Computed values

When Mg3MnIr2 in Fd-3m is calculated with r2SCAN, the Fermi-level density of states g(E_F) in the presence of SOC is 0.28 per eV per atom and the cohesive energy including spin-orbit coupling is 3.95 eV per atom.

When Ga2(HPO3)3 in P63/m is calculated with r2SCAN, the Pugh's ratio B/G is 1.54, the longitudinal wave velocity is 4.53 km s⁻¹, the shear wave velocity is 2.67 km s⁻¹, the mean acoustic wave velocity is 2.96 km s⁻¹, the T_D is 389 K and the amorphous limit of the lattice thermal conductivity is 1.1 W m⁻¹ K⁻¹.

We ran r2SCAN+rVV10 on CrTeS4 in P2/m and found that its density of states at the Fermi level is 0.074 per eV per atom.

When Ca3Co2O6 in C2/c is calculated with r2SCAN+U, the C46 is -2.7 GPa.

We ran r2SCAN+rVV10 on Tl6IBr3F2 in C2/m and found that its shortest Tl–F distance is 2.45 Å, its shortest Tl–Br distance is 3.09 Å and its shortest Tl–I distance is 3.40 Å.

When LaMg4Ag2 in P42/mnm is calculated with r2SCAN, the unsigned quadrupole coupling constant (QCC) of Mg is 3.79 MHz, the highest-frequency Mg NQR line is 1.14 MHz, the silver electric field gradient (V_zz) is 5.74 ×10²¹ V/m² and the η_Q(Ag) is 0.63.

We ran r2SCAN shifted to the HSE06 gap on Ac2CrTeO8 in P-1 and found that its refractive index at 589 nm in a direction 11° from the a axis is 1.95, its index of refraction at 589 nm for light polarized almost perpendicular to the ac-plane is 2.05 and its RI at 589 nm (32° from the c axis) is 2.23.

When NaAu4Ga2 in P21/c is calculated with r2SCAN, the mean atoms-in-molecules (AIM) basin volume for Na is 8.7 Å3, the mean atoms-in-molecules (AIM) basin volume for Au is 22.8 Å3 and the mean atoms-in-molecules (AIM) basin volume for Ga is 14.1 Å3.

We ran r2SCAN+rVV10 on CuZr2Te4 in Fd-3m and found that its volume per atom is 28.3 Å^3/atom.

When Ni14RhGa in Amm2 is calculated with r2SCAN, the mean atoms-in-molecules (AIM) basin volume for Ni is 10.7 Å3, the mean atoms-in-molecules (AIM) basin volume for Rh is 14.3 Å3 and the mean atoms-in-molecules (AIM) basin volume for Ga is 10.6 Å3.

When BaIrO5 in P-1 is calculated with r2SCAN, the conduction-band effective mass at 9° from the a axis is 1.8 m_0, the electron m* at 25° relative to the c axis is 3.4 m_0 and the m_e* at 20° from the (010) plane normal is 16 m_0.

When C8H24F6N7NiP in P-1 is calculated with r2SCAN+rVV10, the E above hull is 182 meV atom⁻¹, the crystal binding energy relative to isolated atoms is 4.10 eV per atom and the density ρ is 1.84 g/cm^3.